Relaxed structures from a DFT study of HCN adsorbed on Al/Cu-terminated η2-CuAl(001) (axes b < c < a)

They can include metastable forms and reference structures, such as a clean host or a free molecule. Learned potentials proposed many of the starting structures, and made any amorphous part.

A slab (Al60CCu55HN), relaxed in rev-vdW-DF2 with the first 80 atoms held:
118
Lattice="11.861 0 0 -5.7262 10.3872 0 0 0 27.5" pbc="T T F"
Al 3.222 1.439 6
Cu 5.719 1.651 6.026
Al -0.295 3.516 6
Cu 2.202 3.728 6.026
Al 8.048 5.594 6
Cu -1.315 5.806 6.026
Al 4.531 7.671 6
Cu 7.028 7.883 6.026
Al 1.013 9.749 6
Cu 3.511 9.961 6.026
Al 8.217 1.863 6.053
Al 4.699 3.94 6.053
Al 1.182 6.018 6.053
Al -2.335 8.095 6.053
Al 6.008 10.173 6.053
Cu 1.074 1.818 7.314
Cu 9.417 3.895 7.314
Cu 5.9 5.973 7.314
Cu 2.382 8.05 7.314
Cu -1.135 10.128 7.314
Cu 10.333 1.429 7.399
Cu 6.815 3.507 7.399
Cu 3.298 5.584 7.399
Cu -0.219 7.662 7.399
Cu -3.737 9.739 7.399
Al 5.745 1.694 8.638
Al 2.228 3.772 8.638
Al -1.29 5.849 8.638
Al 7.054 7.926 8.638
Al 3.536 10.004 8.638
Al 2.954 0.985 8.86
Al -0.563 3.063 8.86
Al 7.78 5.14 8.86
Al 4.263 7.217 8.86
Al 0.745 9.295 8.86
Al 0.163 0.276 9.083
Al 8.507 2.353 9.083
Al 4.989 4.431 9.083
Al 1.472 6.508 9.083
Al -2.046 8.586 9.083
Cu 7.436 0.541 10.321
Cu 3.919 2.618 10.321
Cu 0.401 4.696 10.321
Cu -3.116 6.773 10.321
Cu 5.227 8.851 10.321
Cu 4.834 0.152 10.406
Cu 1.317 2.229 10.406
Cu -2.201 4.307 10.406
Cu 6.143 6.384 10.406
Cu 2.625 8.462 10.406
Al 9.552 0.107 11.668
Cu 0.189 0.319 11.694
Al 2.686 0.531 11.72
Al 6.035 2.185 11.668
Cu 8.532 2.397 11.694
Al -0.832 2.608 11.72
Al 2.517 4.262 11.668
Cu 5.015 4.474 11.694
Al 7.512 4.686 11.72
Al -1 6.34 11.668
Cu 1.497 6.551 11.694
Al 3.995 6.763 11.72
Al -4.518 8.417 11.668
Cu -2.02 8.629 11.694
Al 0.477 8.841 11.72
Cu 7.404 0.486 12.982
Cu 3.886 2.564 12.982
Cu 0.369 4.641 12.982
Cu -3.148 6.718 12.982
Cu 5.195 8.796 12.982
Cu 4.802 0.097 13.067
Cu 1.284 2.175 13.067
Cu -2.233 4.252 13.067
Cu 6.111 6.33 13.067
Cu 2.593 8.407 13.067
Al 0.214 0.362 14.305
Al 8.557 2.44 14.305
Al 5.04 4.517 14.305
Al 1.523 6.595 14.305
Al -1.995 8.672 14.305
Al 5.833 1.742 14.495
Al -1.264 5.93 14.53
Al 7.106 7.999 14.515
Al 3.57 10.074 14.537
Al 2.192 3.762 14.581
Al 2.985 0.962 14.703
Al -0.583 3.127 14.755
Al 7.789 5.186 14.756
Al 4.33 7.295 14.79
Al 0.774 9.334 14.754
Cu 4.145 2.911 15.895
Cu 3.217 5.456 15.893
Cu 10.256 1.304 16.088
Cu 6.676 3.374 16.102
Cu 0.653 5.129 16.113
Cu -0.318 7.525 16.088
Cu -3.844 9.607 16.081
Cu 7.685 0.993 16.177
Cu -2.903 7.204 16.209
Cu 5.458 9.289 16.177
Al 0.598 1.03 17.136
Al 8.93 3.08 17.11
Al -1.644 9.324 17.117
Cu 3.025 1.196 17.231
Al 5.492 1.337 17.287
Cu -0.398 3.258 17.274
Cu 7.785 5.269 17.279
Al -1.535 5.462 17.298
Cu 4.294 7.402 17.316
Al 6.724 7.47 17.265
Cu 0.819 9.45 17.265
Al 3.251 9.604 17.294
Al 5.217 4.928 17.405
Al 2.202 3.58 17.503
Al 1.701 7.137 17.51
N 3.449 4.878 18.139
C 3.088 6.218 18.556
H 3.397 6.475 19.584

A slab (Al60CCu55HN), relaxed in rev-vdW-DF2 with the first 80 atoms held:
118
Lattice="11.861 0 0 -5.7262 10.3872 0 0 0 27.5" pbc="T T F"
Al 3.222 1.439 6
Cu 5.719 1.651 6.026
Al -0.295 3.516 6
Cu 2.202 3.728 6.026
Al 8.048 5.594 6
Cu -1.315 5.806 6.026
Al 4.531 7.671 6
Cu 7.028 7.883 6.026
Al 1.013 9.749 6
Cu 3.511 9.961 6.026
Al 8.217 1.863 6.053
Al 4.699 3.94 6.053
Al 1.182 6.018 6.053
Al -2.335 8.095 6.053
Al 6.008 10.173 6.053
Cu 1.074 1.818 7.314
Cu 9.417 3.895 7.314
Cu 5.9 5.973 7.314
Cu 2.382 8.05 7.314
Cu -1.135 10.128 7.314
Cu 10.333 1.429 7.399
Cu 6.815 3.507 7.399
Cu 3.298 5.584 7.399
Cu -0.219 7.662 7.399
Cu -3.737 9.739 7.399
Al 5.745 1.694 8.638
Al 2.228 3.772 8.638
Al -1.29 5.849 8.638
Al 7.054 7.926 8.638
Al 3.536 10.004 8.638
Al 2.954 0.985 8.86
Al -0.563 3.063 8.86
Al 7.78 5.14 8.86
Al 4.263 7.217 8.86
Al 0.745 9.295 8.86
Al 0.163 0.276 9.083
Al 8.507 2.353 9.083
Al 4.989 4.431 9.083
Al 1.472 6.508 9.083
Al -2.046 8.586 9.083
Cu 7.436 0.541 10.321
Cu 3.919 2.618 10.321
Cu 0.401 4.696 10.321
Cu -3.116 6.773 10.321
Cu 5.227 8.851 10.321
Cu 4.834 0.152 10.406
Cu 1.317 2.229 10.406
Cu -2.201 4.307 10.406
Cu 6.143 6.384 10.406
Cu 2.625 8.462 10.406
Al 9.552 0.107 11.668
Cu 0.189 0.319 11.694
Al 2.686 0.531 11.72
Al 6.035 2.185 11.668
Cu 8.532 2.397 11.694
Al -0.832 2.608 11.72
Al 2.517 4.262 11.668
Cu 5.015 4.474 11.694
Al 7.512 4.686 11.72
Al -1 6.34 11.668
Cu 1.497 6.551 11.694
Al 3.995 6.763 11.72
Al -4.518 8.417 11.668
Cu -2.02 8.629 11.694
Al 0.477 8.841 11.72
Cu 7.404 0.486 12.982
Cu 3.886 2.564 12.982
Cu 0.369 4.641 12.982
Cu -3.148 6.718 12.982
Cu 5.195 8.796 12.982
Cu 4.802 0.097 13.067
Cu 1.284 2.175 13.067
Cu -2.233 4.252 13.067
Cu 6.111 6.33 13.067
Cu 2.593 8.407 13.067
Al 0.214 0.362 14.305
Al 8.557 2.44 14.305
Al 5.04 4.517 14.305
Al 1.523 6.595 14.305
Al -1.995 8.672 14.305
Al 5.795 1.762 14.525
Al 2.267 3.831 14.535
Al -1.246 5.915 14.531
Al 7.115 8.001 14.514
Al 3.524 10.031 14.602
Al -0.533 3.113 14.726
Al 4.308 7.23 14.724
Al 2.979 1.026 14.755
Al 7.809 5.187 14.753
Al 0.741 9.363 14.755
Cu 10.296 1.292 15.992
Cu 5.451 9.253 16.032
Cu 6.736 3.363 16.071
Cu 3.211 5.442 16.073
Cu -0.294 7.524 16.072
Cu -3.868 9.623 16.108
Cu 7.739 0.967 16.224
Cu 4.164 3.043 16.173
Cu 0.676 5.144 16.184
Cu -2.859 7.21 16.165
Al 8.941 3.032 17.119
Al 5.409 5.149 17.115
Al 1.936 7.287 17.117
Al -1.631 9.299 17.111
Cu -0.477 3.209 17.204
Cu 4.365 7.385 17.214
Cu 3.012 1.117 17.261
Al 5.518 1.305 17.299
Al 1.947 3.3 17.269
Cu 7.874 5.293 17.251
Al -1.514 5.455 17.293
Al 6.817 7.572 17.282
Cu 0.863 9.462 17.255
Al 0.463 0.838 17.537
Al 3.446 9.747 17.63
N 11.461 0.35 19.129
C 4.585 10.257 19.306
H 4.213 10.057 20.336

A slab (Al60CCu55HN), relaxed in rev-vdW-DF2 with the first 80 atoms held:
118
Lattice="11.861 0 0 -5.7262 10.3872 0 0 0 27.5" pbc="T T F"
Al 3.222 1.439 6
Cu 5.719 1.651 6.026
Al -0.295 3.516 6
Cu 2.202 3.728 6.026
Al 8.048 5.594 6
Cu -1.315 5.806 6.026
Al 4.531 7.671 6
Cu 7.028 7.883 6.026
Al 1.013 9.749 6
Cu 3.511 9.961 6.026
Al 8.217 1.863 6.053
Al 4.699 3.94 6.053
Al 1.182 6.018 6.053
Al -2.335 8.095 6.053
Al 6.008 10.173 6.053
Cu 1.074 1.818 7.314
Cu 9.417 3.895 7.314
Cu 5.9 5.973 7.314
Cu 2.382 8.05 7.314
Cu -1.135 10.128 7.314
Cu 10.333 1.429 7.399
Cu 6.815 3.507 7.399
Cu 3.298 5.584 7.399
Cu -0.219 7.662 7.399
Cu -3.737 9.739 7.399
Al 5.745 1.694 8.638
Al 2.228 3.772 8.638
Al -1.29 5.849 8.638
Al 7.054 7.926 8.638
Al 3.536 10.004 8.638
Al 2.954 0.985 8.86
Al -0.563 3.063 8.86
Al 7.78 5.14 8.86
Al 4.263 7.217 8.86
Al 0.745 9.295 8.86
Al 0.163 0.276 9.083
Al 8.507 2.353 9.083
Al 4.989 4.431 9.083
Al 1.472 6.508 9.083
Al -2.046 8.586 9.083
Cu 7.436 0.541 10.321
Cu 3.919 2.618 10.321
Cu 0.401 4.696 10.321
Cu -3.116 6.773 10.321
Cu 5.227 8.851 10.321
Cu 4.834 0.152 10.406
Cu 1.317 2.229 10.406
Cu -2.201 4.307 10.406
Cu 6.143 6.384 10.406
Cu 2.625 8.462 10.406
Al 9.552 0.107 11.668
Cu 0.189 0.319 11.694
Al 2.686 0.531 11.72
Al 6.035 2.185 11.668
Cu 8.532 2.397 11.694
Al -0.832 2.608 11.72
Al 2.517 4.262 11.668
Cu 5.015 4.474 11.694
Al 7.512 4.686 11.72
Al -1 6.34 11.668
Cu 1.497 6.551 11.694
Al 3.995 6.763 11.72
Al -4.518 8.417 11.668
Cu -2.02 8.629 11.694
Al 0.477 8.841 11.72
Cu 7.404 0.486 12.982
Cu 3.886 2.564 12.982
Cu 0.369 4.641 12.982
Cu -3.148 6.718 12.982
Cu 5.195 8.796 12.982
Cu 4.802 0.097 13.067
Cu 1.284 2.175 13.067
Cu -2.233 4.252 13.067
Cu 6.111 6.33 13.067
Cu 2.593 8.407 13.067
Al 0.214 0.362 14.305
Al 8.557 2.44 14.305
Al 5.04 4.517 14.305
Al 1.523 6.595 14.305
Al -1.995 8.672 14.305
Al 5.795 1.761 14.525
Al 2.264 3.834 14.534
Al -1.253 5.926 14.527
Al 7.114 7.947 14.554
Al 3.517 10.057 14.571
Al 2.978 1.031 14.755
Al -0.532 3.108 14.755
Al 7.841 5.17 14.755
Al 4.288 7.247 14.765
Al 0.739 9.363 14.755
Cu 5.453 9.223 15.92
Cu 10.259 1.276 16.08
Cu 6.742 3.364 16.061
Cu 3.206 5.43 16.088
Cu -0.305 7.527 16.067
Cu -3.834 9.595 16.086
Cu 7.729 0.985 16.237
Cu 4.181 3.045 16.168
Cu 0.648 5.135 16.17
Cu -2.87 7.248 16.251
Al 0.571 0.967 17.128
Al 8.93 3.096 17.121
Al 5.432 5.14 17.115
Al 1.883 7.244 17.14
Al -1.596 9.321 17.119
Cu 3.043 1.141 17.261
Al 5.532 1.308 17.311
Cu -0.473 3.217 17.261
Al 1.995 3.38 17.3
Cu 7.848 5.338 17.26
Al -1.53 5.47 17.307
Cu 4.319 7.329 17.271
Cu 0.886 9.457 17.256
Al 6.842 7.647 17.497
Al 3.434 9.716 17.514
N 5.623 8.074 18.837
C 4.48 8.69 18.983
H 3.94 8.518 19.942

A slab (Al60CCu55HN), relaxed in rev-vdW-DF2 with the first 80 atoms held:
118
Lattice="11.861 0 0 -5.7262 10.3872 0 0 0 27.5" pbc="T T F"
Al 3.222 1.439 6
Cu 5.719 1.651 6.026
Al -0.295 3.516 6
Cu 2.202 3.728 6.026
Al 8.048 5.594 6
Cu -1.315 5.806 6.026
Al 4.531 7.671 6
Cu 7.028 7.883 6.026
Al 1.013 9.749 6
Cu 3.511 9.961 6.026
Al 8.217 1.863 6.053
Al 4.699 3.94 6.053
Al 1.182 6.018 6.053
Al -2.335 8.095 6.053
Al 6.008 10.173 6.053
Cu 1.074 1.818 7.314
Cu 9.417 3.895 7.314
Cu 5.9 5.973 7.314
Cu 2.382 8.05 7.314
Cu -1.135 10.128 7.314
Cu 10.333 1.429 7.399
Cu 6.815 3.507 7.399
Cu 3.298 5.584 7.399
Cu -0.219 7.662 7.399
Cu -3.737 9.739 7.399
Al 5.745 1.694 8.638
Al 2.228 3.772 8.638
Al -1.29 5.849 8.638
Al 7.054 7.926 8.638
Al 3.536 10.004 8.638
Al 2.954 0.985 8.86
Al -0.563 3.063 8.86
Al 7.78 5.14 8.86
Al 4.263 7.217 8.86
Al 0.745 9.295 8.86
Al 0.163 0.276 9.083
Al 8.507 2.353 9.083
Al 4.989 4.431 9.083
Al 1.472 6.508 9.083
Al -2.046 8.586 9.083
Cu 7.436 0.541 10.321
Cu 3.919 2.618 10.321
Cu 0.401 4.696 10.321
Cu -3.116 6.773 10.321
Cu 5.227 8.851 10.321
Cu 4.834 0.152 10.406
Cu 1.317 2.229 10.406
Cu -2.201 4.307 10.406
Cu 6.143 6.384 10.406
Cu 2.625 8.462 10.406
Al 9.552 0.107 11.668
Cu 0.189 0.319 11.694
Al 2.686 0.531 11.72
Al 6.035 2.185 11.668
Cu 8.532 2.397 11.694
Al -0.832 2.608 11.72
Al 2.517 4.262 11.668
Cu 5.015 4.474 11.694
Al 7.512 4.686 11.72
Al -1 6.34 11.668
Cu 1.497 6.551 11.694
Al 3.995 6.763 11.72
Al -4.518 8.417 11.668
Cu -2.02 8.629 11.694
Al 0.477 8.841 11.72
Cu 7.404 0.486 12.982
Cu 3.886 2.564 12.982
Cu 0.369 4.641 12.982
Cu -3.148 6.718 12.982
Cu 5.195 8.796 12.982
Cu 4.802 0.097 13.067
Cu 1.284 2.175 13.067
Cu -2.233 4.252 13.067
Cu 6.111 6.33 13.067
Cu 2.593 8.407 13.067
Al 0.214 0.362 14.305
Al 8.557 2.44 14.305
Al 5.04 4.517 14.305
Al 1.523 6.595 14.305
Al -1.995 8.672 14.305
Al 2.27 3.844 14.524
Al -1.247 5.92 14.534
Al 7.096 7.992 14.53
Al 3.598 10.076 14.505
Al 5.746 1.741 14.568
Al 2.95 1.044 14.73
Al -0.539 3.116 14.758
Al 7.812 5.19 14.76
Al 4.287 7.274 14.752
Al 0.821 9.338 14.834
Cu 7.653 0.958 16.082
Cu 10.246 1.288 16.081
Cu 6.736 3.358 16.075
Cu 3.215 5.454 16.061
Cu -0.295 7.528 16.078
Cu -3.811 9.595 16.067
Cu 4.186 3.076 16.182
Cu 0.66 5.126 16.175
Cu -2.846 7.22 16.191
Cu 5.489 9.29 16.174
Al 0.609 0.997 17.106
Al 8.915 3.044 17.143
Al 5.411 5.153 17.122
Al 1.889 7.218 17.136
Al -1.571 9.364 17.105
Cu 3.078 1.151 17.212
Cu -0.471 3.212 17.264
Al 2.015 3.385 17.31
Cu 7.875 5.294 17.261
Al -1.518 5.454 17.306
Cu 4.35 7.384 17.255
Al 6.827 7.542 17.304
Al 3.295 9.638 17.273
Cu 0.858 9.445 17.446
Al 5.553 1.476 17.545
C 6.496 0.022 19.268
N 6.122 1.216 19.343
H 1.1 9.803 20.137

A slab (Al60CCu55HN), relaxed in rev-vdW-DF2 with the first 80 atoms held:
118
Lattice="11.861 0 0 -5.7262 10.3872 0 0 0 27.5" pbc="T T F"
Al 3.222 1.439 6
Cu 5.719 1.651 6.026
Al -0.295 3.516 6
Cu 2.202 3.728 6.026
Al 8.048 5.594 6
Cu -1.315 5.806 6.026
Al 4.531 7.671 6
Cu 7.028 7.883 6.026
Al 1.013 9.749 6
Cu 3.511 9.961 6.026
Al 8.217 1.863 6.053
Al 4.699 3.94 6.053
Al 1.182 6.018 6.053
Al -2.335 8.095 6.053
Al 6.008 10.173 6.053
Cu 1.074 1.818 7.314
Cu 9.417 3.895 7.314
Cu 5.9 5.973 7.314
Cu 2.382 8.05 7.314
Cu -1.135 10.128 7.314
Cu 10.333 1.429 7.399
Cu 6.815 3.507 7.399
Cu 3.298 5.584 7.399
Cu -0.219 7.662 7.399
Cu -3.737 9.739 7.399
Al 5.745 1.694 8.638
Al 2.228 3.772 8.638
Al -1.29 5.849 8.638
Al 7.054 7.926 8.638
Al 3.536 10.004 8.638
Al 2.954 0.985 8.86
Al -0.563 3.063 8.86
Al 7.78 5.14 8.86
Al 4.263 7.217 8.86
Al 0.745 9.295 8.86
Al 0.163 0.276 9.083
Al 8.507 2.353 9.083
Al 4.989 4.431 9.083
Al 1.472 6.508 9.083
Al -2.046 8.586 9.083
Cu 7.436 0.541 10.321
Cu 3.919 2.618 10.321
Cu 0.401 4.696 10.321
Cu -3.116 6.773 10.321
Cu 5.227 8.851 10.321
Cu 4.834 0.152 10.406
Cu 1.317 2.229 10.406
Cu -2.201 4.307 10.406
Cu 6.143 6.384 10.406
Cu 2.625 8.462 10.406
Al 9.552 0.107 11.668
Cu 0.189 0.319 11.694
Al 2.686 0.531 11.72
Al 6.035 2.185 11.668
Cu 8.532 2.397 11.694
Al -0.832 2.608 11.72
Al 2.517 4.262 11.668
Cu 5.015 4.474 11.694
Al 7.512 4.686 11.72
Al -1 6.34 11.668
Cu 1.497 6.551 11.694
Al 3.995 6.763 11.72
Al -4.518 8.417 11.668
Cu -2.02 8.629 11.694
Al 0.477 8.841 11.72
Cu 7.404 0.486 12.982
Cu 3.886 2.564 12.982
Cu 0.369 4.641 12.982
Cu -3.148 6.718 12.982
Cu 5.195 8.796 12.982
Cu 4.802 0.097 13.067
Cu 1.284 2.175 13.067
Cu -2.233 4.252 13.067
Cu 6.111 6.33 13.067
Cu 2.593 8.407 13.067
Al 0.214 0.362 14.305
Al 8.557 2.44 14.305
Al 5.04 4.517 14.305
Al 1.523 6.595 14.305
Al -1.995 8.672 14.305
Al -1.25 5.932 14.518
Al 7.093 7.999 14.537
Al 3.594 10.088 14.519
Al 5.816 1.702 14.553
Al 2.195 3.785 14.609
Al 2.962 0.983 14.719
Al 4.309 7.285 14.742
Al -0.583 3.142 14.763
Al 7.806 5.194 14.766
Al 0.812 9.315 14.752
Cu 4.139 2.938 15.89
Cu 3.232 5.466 15.941
Cu 10.266 1.303 16.082
Cu 6.682 3.393 16.051
Cu -0.32 7.532 16.061
Cu -3.83 9.609 16.083
Cu 7.705 0.991 16.198
Cu 0.663 5.154 16.206
Cu -2.898 7.202 16.198
Cu 5.48 9.29 16.198
Al 0.613 1.057 17.13
Al 8.914 3.076 17.109
Al 1.876 7.198 17.124
Al -1.621 9.329 17.115
Cu 4.319 7.327 17.242
Cu 3.004 1.162 17.27
Cu -0.419 3.251 17.284
Cu 7.772 5.249 17.287
Al -1.554 5.461 17.291
Al 6.741 7.448 17.27
Cu 0.809 9.469 17.268
Al 3.286 9.596 17.291
Al 5.643 1.366 17.524
Al 2.15 3.656 17.602
Al 5.119 4.88 17.551
N 4.255 2.274 18.288
C 3.904 3.62 18.677
H 3.903 3.767 19.774
